Calculated properties

formula  case  theory  remark  harmonic free energy of adsorption at 10 Pa (200 °C) [eV]  harmonic free energy of adsorption at 10 Pa (300 °C) [eV]  harmonic free energy of adsorption at 10 Pa (400 °C) [eV]
Ru(acac)3 adsorbed on Al-terminated RuAl(100)  acac: acetylacetonate  optB88-vdW//rev-vdW-DF2  the same calculation in rev-vdW-DF2 missed its lab check on binding energies  -2.13  -1.77  -1.40